Computed values

According to r²SCAN+D3(BJ)-ATM, C18H8N4O2 in C2/m, #12 (+1% uniaxial strain along [100]) (remark: doubtful) has a mh* (harmonic average over directions) of 1.959 m₀.
According to DFT (PBEsol), double perovskite LiLa2RuO6 (+1.2% biaxial strain in the (001) plane) (remark: doubtful: the gap is so narrow that the bands may be inverted) has a mh* (harmonic average over directions) of 2.162 m₀.
According to DFT-LDA, ZrTiO4 in Pmmm (-1.2% uniaxial strain along [010]) has a mh* (harmonic average over directions) of 2.095 m₀.
At the DFT (r2SCAN) level, Ga3Al2P4Sb in Imm2, #44 (+3% biaxial strain in the (001) plane) shows a mh* (harmonic average over directions) of 0.267 m₀, a strain-induced change in total energy of 15.14 meV/atom and an average of the two in-plane principal stresses (tension taken as positive) of 3.586 GPa.
At the DFT-LDA level, tribromofluoromethane in Pnma, #62 shows a mh* (harmonic average over directions) of 2.117 m₀.
According to DFT (r2SCAN), cubic ScPb2TaO6 in Fm-3m, #225 has a mh* (harmonic average over directions) of 0.502 m₀.
According to r²SCAN+rVV10, calcium bromide in R-3m, #166 has a mh* (harmonic average over directions) of 0.969 m₀.
According to TASK, Hf2SnS5Se in P3m1, #156 (+3% biaxial strain in the (0001) plane, other dimensions held) has a mh* (harmonic average over directions) of 0.407 m₀.